* monoclinic Ge1 Pt8 Si3 in P2/m, (001)-plane biaxial strain: -0.5%: PET-OMAD-S (machine-learned potential) cell volume per atom 15 Å^3/atom
* Mo1 S2 Se2 W1, nanosheet, +0.75% in-plane biaxial strain: HSE06@PBE valence band maximum below the vacuum level 5.6 eV